Calculated properties

gaseous HfCl2(OiPr), name: dichloro(isopropoxo)hafnium
functional: binary-encounter-Bethe (BEB) theory on G0W0 levels//ωB97X-D3(BJ)
remark: not checked against measurements
total electron-impact ionization cross section at 50 eV: 20.6 Å²
total electron-impact ionization cross section at 70 eV: 21.7 Å²
total electron-impact ionization cross section at 100 eV: 20.9 Å²
total electron-impact ionization cross section at 200 eV: 16.5 Å²
total electron-impact ionization cross section at 500 eV: 9.60 Å²
total electron-impact ionization cross section at 1000 eV: 5.80 Å²

reaction Ru(Me-amd)2(CO)2* + H* → Ru(Me-amd)(CO)2* + HMe-amd* on Al/Ru-terminated RuAl(110), HMe-amd: N,N'-dimethylacetamidine, Me-amd: N,N'-dimethylacetamidinate
functional: rev-vdW-DF2
remark: this method missed its lab check; only an estimate, as no saddle converged
activation barrier from the separately adsorbed reactants: 1.11 eV

cleavage of the Si–O bond by H₃PO₄ in water for the Si(OH)₃-OSiH₃ cluster model of SiO₂, 1 further explicit water, etchant at 1 mol/L, associative path
functional: PBE0-D3(BJ)/SMD//B3LYP-D4
remark: this method missed its lab check
Gibbs energy of the product complex relative to the separated reactants (25 °C): 22.5 kJ/mol

cubic Y₂O₃ (space group No. 206), N incorporated on the O sublattice, net spin 1 μB at charge 0 and 0 μB at charge -1
functional: HISS
remark: such values missed their lab check
emission width at 0 K (electron capture at charge 0): 0.55 eV

HBr adsorbed on GaAs(100)-(2×2), ending in As dimers with one H each, coverage 0.78 per nm², intact
functional: rev-vdW-DF2//r2SCAN+rVV10
remark: not checked against measurements
adsorption energy (negative if bound): -0.31 eV

non-crystalline In-Ga oxide of metal composition In:Ga = 1:1, O atom (bonded to 3 Ga; 2.71 Å from the defect) at an O vacancy with one H 3.2 Å away (charge -1; as H on metal; the missing O was bonded to 1 In and 2 Ga; the metals nearest to the vacant site are In at 1.7 Å, Ga at 1.7 Å, Ga at 2.2 Å, Ga at 2.6 Å and Ga at 3.5 Å)
functional: HSE06 on r2SCAN geometries
remark: such values missed their lab check; a learned potential made the glass; metals trap two of the electrons, and in HSE06 such forms are almost never as stable as charge +1; includes a lasting rearrangement of the glass
quadrupole coupling C_Q of ¹⁷O: 5.80 MHz

ScN (space group Fm-3m), in tension along [100], other stresses relaxed
functional: DFT (r2SCAN)
remark: this method missed its lab check; in r2SCAN an instability sets in before the peak
ideal tensile strength (first peak of the true stress): 24.1 GPa
ratio of the ideal strength to the Young's modulus: 0.065

surface-fluorinated α-Al₂O₃(0001), 15.3 F nm⁻², reaction Al(OiPr)3* → Al vacancy + Al(OiPr)3(g) at a top Al atom (originally bonded to 3 O and 3 F), 1.37 nm² cell
functional: HSE06-D3(BJ)//r2SCAN+rVV10
remark: not checked against measurements; a state may be metastable
desorption energy of the etch product: 3.47 eV

HfC (space group No. 225), Ga incorporated on the C sublattice
functional: DFT (r2SCAN)
Bader charge of Ga: -0.98 e
magnetic moment of Ga: 0 μB
relaxation volume: 12.0 Å³
shortest Ga-Hf distance: 2.51 Å

a-SiO₂ with 2.1 OSiMe3/nm² and 2.1 OH/nm², etch step (*O)3Si(OH) + HF(g) + NH3(g) → (*O)3SiF + H2O(g) + NH3(g) (HF replacing OH, with NH3 as the proton's relay), at the Si that starts bonded to O at 1.60, O at 1.61, O at 1.62 and O at 1.65 Å, whose 1.62 Å bond breaks, 1.45 nm² cell
functional: HSE06-D3(BJ)//r2SCAN+rVV10
remark: r2SCAN+rVV10 missed its lab check on barriers; a proton is already shared or passed in the adsorbed state; one patch of a glass that a learned potential made; one site of one small amorphous model
activation barrier (from the adsorbed state): 1.04 eV
overall barrier (largest rise from any state to a later one, desorption included): 1.33 eV

single interstitial P atom in a-Ta₄N, relaxed from the largest voids, mean over sites
functional: DFT (r2SCAN)
remark: a learned potential made the glass
Bader charge of P (at rest): -1.57 e
Bader volume of P (at rest): 17.7 Å³
magnetic moment of P (at rest): 0 μB
distance from P to its nearest atom (at rest): 2.48 Å

gaseous P(SMe)3, name: tris(methanethiolato)phosphine
functional: CCSD(T)//ωB97X-D3(BJ)
remark: not checked against measurements
vertical ionization energy: 8.39 eV
adiabatic ionization energy: 7.84 eV
adiabatic electron affinity: 0.16 eV
anion vertical detachment energy: 1.54 eV

amorphous In-Ga-Zn oxide (In:Ga:Zn = 2:1:3), Zn atom (bonded to 5 O; 3.49 Å from the defect) at interstitial H (charge +1; as a hydroxyl; nearest metals In at 2.5 Å, Zn at 2.6 Å, In at 2.6 Å, Zn at 2.7 Å and Zn at 2.8 Å)
functional: HSE06 on r2SCAN geometries
remark: such values missed their lab check; a learned potential made the glass
quadrupole coupling C_Q of ⁶⁷Zn: 13.7 MHz

grain-boundary diffusion of Al along the (20-21)[1-210] symmetric tilt boundary of hcp Ru
functional: DFT (r2SCAN)
remark: this method missed its lab check
activation energy including any defect formation (along [1-210]): 3.03 eV
activation energy including any defect formation (along [10-1-4]): 4.45 eV
activation energy in the easiest direction minus the bulk's: -1.73 eV
activation energy in the easiest direction minus the bulk's, plus the segregation energy: -2.33 eV

MoCl₅(ads) → MoCl₄(ads) + Cl(ads) on Si-terminated Mo₃Si(110), N(CH₃)₂-precovered at 3.0 nm⁻², 1.35 nm² cell
functional: harmonic transition-state theory on r2SCAN+rVV10//rev-vdW-DF2
remark: the same calculation in rev-vdW-DF2 missed its lab check on clean surfaces' barriers; the layer rearranges into a higher form than its reference, and a lower one may exist; may be too fast, as any rise to the separated fragments isn't counted
log10 of the forward rate constant in s⁻¹ (200 °C): 10.1
log10 of the forward rate constant in s⁻¹ (300 °C): 10.6
log10 of the forward rate constant in s⁻¹ (400 °C): 10.9
log10 of the reaction probability per collision from the gas (300 °C, if the layer doesn't block it): 0.0

monoclinic Ga₂O₃, missing Ga atom neighboring Zr incorporated on the Ga sublattice, on the Ga site with 4 O neighbours at a mean 1.84 Å and the Ga site with 4 O neighbours at a mean 1.84 Å, net spin 1 μB at charge +1 and 2 μB at charge 0, in a metastable form at charge +1
functional: HISS
remark: it has rearranged away from the named sites; one charge is never the lowest (negative U); may be a broken-symmetry spin state; the host also self-traps holes; its two charges lie on unlike sites; from an extrapolated curve; such barriers missed their lab check, and real ones can be far lower
classical capture barrier from the configuration-coordinate curves (hole capture at charge 0): 0.06 eV
Marcus capture barrier (hole capture at charge 0): 0.07 eV

isolated Co adatom on Al(110)
functional: r2SCAN+rVV10
remark: this method missed its lab check on metal adatoms; one such structure, met by chance
adsorption energy from the free atom, once it has entered or rearranged the surface: -5.095 eV

InF3(01-12), reaction In(N2H4)* + 3 F* → In vacancy + InF3(N2H4)(g) at a top In atom (originally bonded to 6 F), 1.17 nm² cell
functional: ωB97M-V//r2SCAN+rVV10
remark: not checked against measurements
desorption energy of the etch product: 4.73 eV

non-crystalline In-Ga oxide of metal composition In:Ga = 1:5, O atom (bonded to 3 Ga; 2.79 Å from the defect) at an O vacancy (charge 0; the missing O was bonded to 3 Ga; nearest metals Ga at 1.7 Å, Ga at 2.2 Å, Ga at 2.2 Å, Ga at 3.4 Å and Ga at 3.5 Å)
functional: DFT (r2SCAN)
remark: not checked against measurements; a learned potential made the glass; includes a lasting rearrangement of the glass; with the core hole its sign may differ
initial-state O 1s binding-energy shift (relative to its element's mean in the defect-free film): 0.19 eV
initial-state O 1s binding-energy shift (relative to the same atom without the defect): 0.41 eV

non-crystalline In-Zn oxide of metal composition In:Zn = 1:5, O atom (bonded to 4 Zn; 2.86 Å from the defect) at an O vacancy holding one H (charge +1; as H on metal; the missing O was bonded to 4 Zn; nearest metals Zn at 1.9 Å, Zn at 2.0 Å, Zn at 2.0 Å, Zn at 2.6 Å and In at 3.0 Å)
functional: LAK on r2SCAN geometries
remark: such values missed their lab check; a learned potential made the glass
quadrupole coupling C_Q of ¹⁷O: 3.81 MHz

amorphous InGaZnO₄ with 6.9 × 10¹⁴ OH groups/cm², reaction OH* + H2O2 → OOH* + H2O (surface group's replacement), 1.16 nm² cell
functional: HSE06-D3(BJ)//r2SCAN+rVV10
remark: not checked against measurements; a higher saddle may lie on the way; one patch of a glass that a learned potential made
activation barrier (from the adsorbed state): 0.75 eV
transition-state energy (relative to the separated reactants): -0.35 eV
reverse barrier (from the adsorbed products): 0.35 eV
overall barrier (largest rise from any state to a later one, desorption included): 1.13 eV

HfZrO₄ (space group No. 7), Ta incorporated on the Hf sublattice neighboring Mg incorporated on the Hf sublattice, polar orthorhombic phase, Hf and Zr in alternate (001) planes, charge 0, spin 1/2, about C1 symmetry, nucleus: Hf with 7 O at 2.02 to 2.27 Å, 2.27 Å from the atom with the most spin
functional: hybrid DFT (HSE06)
remark: the isotropic part lacks core polarization
isotropic ¹⁷⁷Hf hyperfine coupling a: -15.2 MHz
axial ¹⁷⁷Hf hyperfine coupling b (A∥ = a + 2b): -0.81 MHz

w-AlN, Zr incorporated on the Al sublattice neighboring Zr incorporated on the Al sublattice, charge -2, atom: Zr with 5 N at 2.14 to 2.73 Å and 1 Zr at 2.74 Å, part of the defect
functional: PBEsol ΔSCF on r2SCAN geometries
remark: such values missed their lab check, which had only other elements; less sure, as charge may have moved towards the hole
core-level Zr 3d binding-energy shift (relative to Zr on Al's site at charge +1): -4.22 eV

bare m-HfO₂(001) surface, surface O atom (bonded to 2 Hf, and to Mo of the adsorbate; 0.3 Å below the adsorbate-free surface's top heavy atom) beside intact adsorbed MoF6, coverage 0.95 per nm²
functional: PBEsol ΔSCF on r2SCAN+rVV10 geometries
remark: its lab check passed, but had no case like this; the surface is metastable, as it has a lower form; partly dissociated, with a bond stretched by over 18%; at best metastable, as a reacted form is lower; a bond of the surface opens; less sure, as electrons probably drifted into a level that the hole pulls down
core-level O 1s binding energy (from the vacuum level of the adsorbate-free surface, calibrated to one measured line): 537.39 eV
core-level O 1s binding-energy shift (relative to the substrate's own line): 1.21 eV

clean Ni(111), ordered monolayer of the alkyne C12H5F17 (R-C≡CH → RCC* + ½ H2, R = 1H,1H,2H,2H-perfluorodecyl), 2.75 molecules per nm², 1 per cell
functional: r2SCAN+rVV10 on rev-vdW-DF2 geometries
remark: not checked against measurements; uncertain by about 0.2 μB
change in the ferromagnetic slab's spin moment on coating: -1.4 μB per molecule

clean Pt(111), Si atom (in Cl2Si; bonded to 2 Cl, and to 2 Pt of the surface) of reacted SiH2Cl2 (split into Cl2Si (on Pt) and 2 × H (on Pt)), coverage 0.94 per nm²
functional: r2SCAN+rVV10
remark: other products may be lower
bond length Si-Cl: 2.05 Å
bond length Si-Pt (to the surface): 2.28 Å
height above the adsorbate-free surface's top heavy atom: 2.0 Å

hydrolytic cleavage of the scandium–nitrogen bond of the ScN model compound ScCl₂(H₂O)-NHSc(OH)₂(H₂O) by H2O in an aqueous medium, 3 further explicit waters, in pure water, hydrolysis
functional: LC-ωPBE-D3(BJ)/SMD//B3LYP-D4
remark: this method missed its lab check; includes the metal's uptake of water; the metal may hold too few waters; forms with a further bridge, which can be much lower, were left out
Gibbs energy of the reactant complex relative to the separated reactants (25 °C): -98.5 kJ/mol
Gibbs energy of the transition state relative to the separated reactants (Sc-N breaks and H transfer, 25 °C): -34.5 kJ/mol
Gibbs energy of the product complex relative to the separated reactants (25 °C): -151.2 kJ/mol

V_N–2F complex near the HfO₂/GaN(0001) interface, 1.5 Å into the GaN from interface 1, the Ga face, (0001), of GaN against HfO2
functional: HISS
remark: one site in one model; includes a wider rearrangement of the stack; the same calculation in HSE06 missed its lab check
transition level above valence band of GaN (+1/-1): 3.98 eV

Ta2N (space group P-3m1), free-standing 1.47 nm thick (0001) film, 9 atomic layers, both faces Ta-terminated and cut 1.26 Å above the next N layer
functional: PBEsol on rescaled r2SCAN geometries
remark: this method missed its lab check on elements' work functions
work function: 4.94 eV

As DB [one Al, one Ga, one In back-bonded] near the Al₂O₃/As-terminated In₀.₅Ga₀.₅As(001) interface, 1.1 Å into the In0.5Ga0.5As from interface 1, the upper As-terminated (001) face of In0.5Ga0.5As against Al2O3, total charge 0, reaction: As-H + H2O → As-OH + H2
functional: HISS
remark: one path at one site in one model; an end point may not be fully relaxed; may include a change elsewhere in the stack; more than one step, with one saddle converged; not checked against measurements
energy of the transition state relative to the neutral passivated site alone and H2O in the gas: 2.02 eV

NH3 adsorbed on Rh(111) precovered with 1.3 hfac per nm², 1.57 nm² cell, hfac: hexafluoroacetylacetonate
functional: optB88-vdW//rev-vdW-DF2
remark: the same calculation in rev-vdW-DF2 missed its lab check on clean surfaces
adsorption energy (negative if bound): -1.68 eV

non-crystalline Ga-Zn oxide of metal composition Ga:Zn = 1:5, O atom (bonded to 2 Ga and 2 Zn; to 2 Ga and 1 Zn without the defect; 2.33 Å from the defect) at an O vacancy holding two H (charge +2; as one H on metal and a hydroxyl; the missing O was bonded to 1 Ga and 3 Zn; nearest metals Ga at 1.8 Å, Zn at 1.9 Å, Zn at 2.5 Å, Ga at 3.2 Å and Zn at 3.2 Å)
functional: LAK on r2SCAN geometries
remark: such values missed their lab check; a learned potential made the glass
quadrupole coupling C_Q of ¹⁷O: -3.58 MHz